[DFT (PBE)] Pb4SSeTe2 (space group Pm): formation enthalpy = -0.45 eV per atom
[DFT (LDA)] CuNiMnIn (space group P4/nmm), 1 + 1 superlattice: average DOS within approximately ±0.4 eV of the Fermi level = 0.570 states/eV per atom, spin polarization near E_F = -28.14 %, maximum local spin moment = 3.371 Bohr magnetons
[SevenNet-l3i5 (machine-learned potential)] AuKORb2 (space group P4/mmm): formation enthalpy = -0.73 eV per atom
[DFT (r2SCAN)] ordered NbMo1.5W1.5 (space group R-3m), superlattice period 1 + 1: atomic volume = 16.3 Å3/atom